{"formula": "LiZn3", "sg": "P63/mmc", "case": "(0001) surface, 6.4 Å film", "xc": "r2SCAN", "mean nearest-neighbour distance [angstrom]": 2.703, "film thickness (nucleus to nucleus) [angstrom]": 4.713, "smallest interatomic separation [angstrom]": 2.677}
{"formula": "InAlNSb(112̄0) slab", "sg": "P3m1", "case": "7.8 Å film", "xc": "PBEsol", "mean nearest-neighbour distance [angstrom]": 2.106, "film thickness (nucleus to nucleus) [angstrom]": 7.400, "smallest interatomic separation [angstrom]": 1.799}
{"formula": "platinum palladium sulfide (PtPdS₄)", "sg": "P2/m", "case": "sheet, 1 layer", "xc": "rev-vdW-DF2", "mean nearest-neighbour distance [angstrom]": 2.394, "vertical distance between the top and bottom atoms [angstrom]": 2.514, "a [angstrom]": 3.535, "unit-cell edge length b [angstrom]": 6.122}
{"formula": "LiNiSSe(112̄0) slab", "sg": "P3m1", "case": "6.9 Å film", "xc": "PBEsol", "mean nearest-neighbour distance [angstrom]": 2.272, "film thickness (nucleus to nucleus) [angstrom]": 5.438, "smallest interatomic separation [angstrom]": 2.140}
{"formula": "β-Sn(100) slab", "case": "8.9 Å film", "xc": "PBE", "mean nearest-neighbour distance [angstrom]": 3.071, "film thickness (nucleus to nucleus) [angstrom]": 5.983, "smallest interatomic separation [angstrom]": 3.068}
{"formula": "titanium palladium silicide (TiPdSi₂)", "sg": "P2₁/m", "case": "(010) surface plane, 5.3 Å film", "xc": "PBEsol", "mean nearest-neighbour distance [angstrom]": 2.429, "film thickness (nucleus to nucleus) [angstrom]": 3.979, "smallest interatomic separation [angstrom]": 2.370}
{"formula": "ordered MoAs₀.₅P₀.₅(100) slab", "sg": "Pmn2₁", "case": "6.5 Å film", "xc": "PBEsol", "mean nearest-neighbour distance [angstrom]": 2.394, "film thickness (nucleus to nucleus) [angstrom]": 5.051, "smallest interatomic separation [angstrom]": 2.302}
{"formula": "strontium cadmium arsenide (SrCd₂As₂)", "sg": "P3̄m1", "case": "(0001) surface plane, 7.3 Å film", "xc": "PBEsol", "mean nearest-neighbour distance [angstrom]": 2.734, "film thickness (nucleus to nucleus) [angstrom]": 4.955, "smallest interatomic separation [angstrom]": 2.613}
{"formula": "tin oxide (SnO)", "sg": "Pmn2₁", "case": "sheet, 3 layers", "xc": "PBE+D3(BJ)", "mean nearest-neighbour distance [angstrom]": 2.152, "vertical distance between the top and bottom atoms [angstrom]": 14.16, "mean interlayer distance [angstrom]": 5.743}
{"formula": "LaNbO4", "sg": "I41/a", "case": "(001) surface, 5.7 Å film", "xc": "PBEsol", "mean nearest-neighbour distance [angstrom]": 1.940, "film thickness (nucleus to nucleus) [angstrom]": 4.595, "smallest interatomic separation [angstrom]": 1.822}
{"formula": "ZrCuSi2", "sg": "P4/nmm", "case": "(100) surface, 5.5 Å film", "xc": "PBEsol", "mean nearest-neighbour distance [angstrom]": 2.476, "film thickness (nucleus to nucleus) [angstrom]": 3.722, "smallest interatomic separation [angstrom]": 2.314}
{"formula": "vanadium cobalt nickel silicide (VCoNiSi₃)", "sg": "R3m", "case": "(112̄0) surface plane, 3.8 Å film", "xc": "PBEsol", "mean nearest-neighbour distance [angstrom]": 2.243, "film thickness (nucleus to nucleus) [angstrom]": 1.957, "smallest interatomic separation [angstrom]": 2.200}
{"formula": "TaMoS4", "sg": "Cm", "case": "sheet, 1 layer", "xc": "PBE+D3(BJ)", "mean nearest-neighbour distance [angstrom]": 2.428, "vertical distance between the top and bottom atoms [angstrom]": 3.138, "a [angstrom]": 3.246, "unit-cell edge length b [angstrom]": 5.627}
{"formula": "orthorhombic SnS(110) slab", "sg": "Pnma", "case": "5.7 Å film", "xc": "PBE", "mean nearest-neighbour distance [angstrom]": 2.518, "film thickness (nucleus to nucleus) [angstrom]": 4.484, "smallest interatomic separation [angstrom]": 2.403}
{"formula": "intermetallic Ce₂Cu₃Zn(010) slab", "sg": "Cm", "case": "4.4 Å film", "xc": "PBEsol", "mean nearest-neighbour distance [angstrom]": 2.472, "film thickness (nucleus to nucleus) [angstrom]": 2.955, "smallest interatomic separation [angstrom]": 2.381}
{"formula": "Sr4In2PN", "sg": "Amm2", "case": "(010) surface, 7.9 Å film", "xc": "PBE", "mean nearest-neighbour distance [angstrom]": 2.714, "film thickness (nucleus to nucleus) [angstrom]": 6.407, "smallest interatomic separation [angstrom]": 2.328}
{"formula": "Zn2SSe", "sg": "R3m", "case": "(11-20) surface, 5.8 Å film", "xc": "PBEsol", "mean nearest-neighbour distance [angstrom]": 2.303, "film thickness (nucleus to nucleus) [angstrom]": 4.322, "smallest interatomic separation [angstrom]": 2.248}
{"formula": "lithium silver fluoride (LiAgF₂)", "sg": "P6₃/mmc", "case": "(112̄0) surface plane, 4.4 Å film", "xc": "PBEsol", "mean nearest-neighbour distance [angstrom]": 1.979, "film thickness (nucleus to nucleus) [angstrom]": 2.974, "smallest interatomic separation [angstrom]": 1.865}
{"formula": "intermetallic Ti₂Mo₃(100) slab", "sg": "C2/m", "case": "19.0 Å film", "xc": "PBEsol", "mean nearest-neighbour distance [angstrom]": 2.606, "film thickness (nucleus to nucleus) [angstrom]": 17.40, "smallest interatomic separation [angstrom]": 2.477}
{"formula": "CuSb₄AlTe₈", "sg": "C2/m", "case": "sheet, 2 layers", "xc": "rev-vdW-DF2", "mean nearest-neighbour distance [angstrom]": 2.896, "vertical distance between the top and bottom atoms [angstrom]": 24.05, "mean interlayer distance [angstrom]": 13.38}
{"formula": "AlPO4", "sg": "P21", "case": "(001) surface, 9.0 Å film", "xc": "PBE", "mean nearest-neighbour distance [angstrom]": 1.578, "film thickness (nucleus to nucleus) [angstrom]": 7.313, "smallest interatomic separation [angstrom]": 1.480}
{"formula": "palladium sulfide (Pd₄S)", "sg": "P4̄2₁c", "case": "(001) surface plane, 8.3 Å film", "xc": "PBEsol", "mean nearest-neighbour distance [angstrom]": 2.282, "film thickness (nucleus to nucleus) [angstrom]": 7.026, "smallest interatomic separation [angstrom]": 2.244}
{"formula": "yttrium chloride (YCl)", "sg": "R3̄m", "case": "sheet, 2 layers", "xc": "r²SCAN+D3(BJ)", "mean nearest-neighbour distance [angstrom]": 2.765, "vertical distance between the top and bottom atoms [angstrom]": 15.65, "mean interlayer distance [angstrom]": 9.327}
{"formula": "thorium ruthenium boride (ThRu₂B₂)", "sg": "Fddd", "case": "(001) surface plane, 10.0 Å film", "xc": "r2SCAN", "mean nearest-neighbour distance [angstrom]": 2.196, "film thickness (nucleus to nucleus) [angstrom]": 9.395, "smallest interatomic separation [angstrom]": 1.967}